Simulation summary

ZrPt4Hg2Au2 in Imm2 was studied in MACE-MPA-0 (machine-learned potential), where its enthalpy of formation equals -0.21 eV per atom.
Within PET-OMat-S (machine-learned potential), cubic Co8 Fe4 Ge1 Si3 in Pm-3m is found to have an enthalpy of formation of -0.32 eV per atom.
cubic Co1 Hf1 Rh1 Sc1 in F-43m was studied in MACE-MPA-0 (machine-learned potential), where its enthalpy of formation equals -0.66 eV per atom.
trigonal Pb3 Se2 Te1 in P-3m1 was studied in SevenNet-0 (machine-learned potential), where its enthalpy of formation equals -0.53 eV per atom.
monoclinic Bi3 Sb1 Te6 in P21/m was studied in BEEF-vdW (remark: doubtful: it includes the strain energy of another functional's geometry), where its enthalpy of formation equals -0.14 eV per atom.
cubic Ga2 N1 Ni6 in Fm-3m was studied in DFT-LDA (remark: doubtful: it includes the strain energy of another functional's geometry), where its enthalpy of formation equals -0.34 eV per atom.
Within GGA-PBEsol, tetragonal Co3 Ir2 in I4/mmm is found to have an enthalpy of formation of 0.07 eV per atom.
Within HSE, monoclinic As4 Co1 Fe1 Rh2 in Cc (remark: doubtful: it includes the strain energy of another functional's geometry) is found to have an enthalpy of formation of -0.27 eV per atom.
tetragonal Ga1 In1 K2 Te4 in I-4 was studied in HSE, where its enthalpy of formation equals -0.79 eV per atom.
tetragonal Ni1 P2 Zr1 in P4/nmm was studied in r²SCAN, where its enthalpy of formation equals -1.03 eV per atom.
Within rSCAN, rhombohedral As1 O6 P1 Sc2 in R3m is found to have an enthalpy of formation of -2.63 eV per atom.
tetragonal Pd2 V1 Zn1 in P4/mmm was studied in HSE (remark: doubtful: it includes the strain energy of another functional's geometry), where its enthalpy of formation equals -0.44 eV per atom.
orthorhombic Fe2 Pt5 Rh2 in Fmmm was studied in r2SCAN-L (remark: doubtful: it includes the strain energy of another functional's geometry), where its enthalpy of formation equals -0.14 eV per atom.
Within GGA-PBEsol, monoclinic Ge4 Ta3 Zr2 in P21/c is found to have an enthalpy of formation of -0.70 eV per atom.
Within r²SCAN, tetragonal Ge1 O8 Si1 Ta1 Y1 in I-4m2 (remark: doubtful: it includes the strain energy of another functional's geometry) is found to have an enthalpy of formation of -2.87 eV per atom.
Within GGA-PBEsol, orthorhombic Ba1 O4 Sn1 Sr1 in Cmcm is found to have an enthalpy of formation of -2.49 eV per atom.